First-principles data

Compound & Case & Method & Remark & Result \\
\hline
bcc Mo(211) with one adsorbed Ta atom per cell & 146 Å² surface cell & r²SCAN + Boltzmann transport & this method missed its lab check & diffuseness 1 - p of electron scattering (share of drift momentum lost, 0 if specular) 0.614; added resistivity times thickness per surface of a thick film (averaged over current directions) 7.05 μΩ cm nm; added resistivity times thickness per surface of a thick film (current along [1-1-1]) 6.41 μΩ cm nm; added resistivity times thickness per surface of a thick film (current along [01-1]) 7.68 μΩ cm nm; diffuse-scattering cross-section per defect 33.7 Å²; rise in resistivity times thickness over the clean surface's, scaled to one defect per nm² 3.87 μΩ cm nm \\
fcc Ir(111) with 7.8 × 10¹⁴ F atoms/cm², randomly deposited and annealed & mean of 2 samples, 102 Å² surface cell & PBEsol+SOC + Boltzmann transport & the same calculation in r2SCAN missed its lab check & diffuseness 1 - p of electron scattering (share of drift momentum lost, 0 if specular) 0.804; added resistivity times thickness per surface of a thick film 5.01 μΩ cm nm \\
single S adsorbate per surface cell on the (110) surface of CsCl-type IrAl & 101 Å² surface cell & PBEsol+SOC + Boltzmann transport & the same calculation in r2SCAN missed its lab check on pure metals; a wider cell would probably scatter more & diffuseness 1 - p of electron scattering (share of drift momentum lost, 0 if specular) 0.297; added resistivity times thickness per surface of a thick film (averaged over current directions) 12.90 μΩ cm nm; added resistivity times thickness per surface of a thick film (current along [001]) 7.72 μΩ cm nm; added resistivity times thickness per surface of a thick film (current along [1-10]) 17.94 μΩ cm nm; diffuse-scattering cross-section per defect 10.5 Å²; rise in resistivity times thickness over the clean surface's, scaled to one defect per nm² 4.55 μΩ cm nm \\
C adatom on hcp Ru(112̄0), one per simulation cell & 80 Å² surface cell & r²SCAN + Boltzmann transport & this method missed its lab check & diffuseness 1 - p of electron scattering (share of drift momentum lost, 0 if specular) 0.716; added resistivity times thickness per surface of a thick film (averaged over current directions) 5.51 μΩ cm nm; added resistivity times thickness per surface of a thick film (current along [0001]) 2.94 μΩ cm nm; added resistivity times thickness per surface of a thick film (current along [1-100]) 8.09 μΩ cm nm; diffuse-scattering cross-section per defect 7.0 Å²; rise in resistivity times thickness over the clean surface's, scaled to one defect per nm² 0.54 μΩ cm nm \\
bcc W(100) with 16.2 × 10¹⁴ atoms/cm² of randomly deposited O after a post-deposition anneal & mean of 2 samples, 161 Å² surface cell & PBEsol + Boltzmann transport & the same calculation in r2SCAN missed its lab check; the bare face reconstructs in this cell & diffuseness 1 - p of electron scattering (share of drift momentum lost, 0 if specular) 0.712; added resistivity times thickness per surface of a thick film 12.31 μΩ cm nm \\
Cl adsorbed on L1_2-Al₃Zr(111) (one atom per surface cell) & 116 Å² surface cell & PBEsol + Boltzmann transport & the same calculation in r2SCAN missed its lab check on pure metals; a wider cell would probably scatter more & diffuseness 1 - p of electron scattering (share of drift momentum lost, 0 if specular) 0.591; added resistivity times thickness per surface of a thick film 10.18 μΩ cm nm; diffuse-scattering cross-section per defect 8.9 Å²; rise in resistivity times thickness over the clean surface's, scaled to one defect per nm² 1.54 μΩ cm nm \\
fcc Cu(111) with 4.5 Cl atoms per nm², deposited at random and annealed & mean of 2 samples, 89 Å² surface cell & r²SCAN + Boltzmann transport & this method missed its lab check & diffuseness 1 - p of electron scattering (share of drift momentum lost, 0 if specular) 0.584; added resistivity times thickness per surface of a thick film 6.81 μΩ cm nm \\
Al-terminated θ-CuAl2(110) with one adsorbed Ru atom per cell & cut with its top layer 1.35 Å above the next (Al) layer, termination variant 1, 163 Å² surface cell & PBEsol + Boltzmann transport & the same calculation in r2SCAN missed its lab check on pure metals & diffuseness 1 - p of electron scattering (share of drift momentum lost, 0 if specular) 0.612; added resistivity times thickness per surface of a thick film (averaged over current directions) 7.64 μΩ cm nm; added resistivity times thickness per surface of a thick film (current along [001]) 6.83 μΩ cm nm; added resistivity times thickness per surface of a thick film (current along [1-10]) 8.44 μΩ cm nm; diffuse-scattering cross-section per defect 38.3 Å²; rise in resistivity times thickness over the clean surface's, scaled to one defect per nm² 4.78 μΩ cm nm \\
NiAl(110) (CsCl type) + 0.75 ML self-adatoms (random lattice sites) & mean of 2 samples, 93 Å² surface cell & PBEsol + Boltzmann transport & the same calculation in r2SCAN missed its lab check on pure metals & diffuseness 1 - p of electron scattering (share of drift momentum lost, 0 if specular) 0.737; added resistivity times thickness per surface of a thick film (averaged over current directions) 10.15 μΩ cm nm; added resistivity times thickness per surface of a thick film (current along [001]) 7.66 μΩ cm nm; added resistivity times thickness per surface of a thick film (current along [1-10]) 12.64 μΩ cm nm \\
C54 TiSi2(001) with one adsorbed H atom per cell & 157 Å² surface cell, with a the shortest axis and c the longest & LAK + Boltzmann transport & the same calculation in r2SCAN missed its lab check on pure metals; the bare face reconstructs in this cell & diffuseness 1 - p of electron scattering (share of drift momentum lost, 0 if specular) 0.394; added resistivity times thickness per surface of a thick film (averaged over current directions) 6.46 μΩ cm nm; added resistivity times thickness per surface of a thick film (current along [100]) 5.54 μΩ cm nm; added resistivity times thickness per surface of a thick film (current along [010]) 7.40 μΩ cm nm; diffuse-scattering cross-section per defect 20.3 Å²; rise in resistivity times thickness over the clean surface's, scaled to one defect per nm² 3.32 μΩ cm nm \\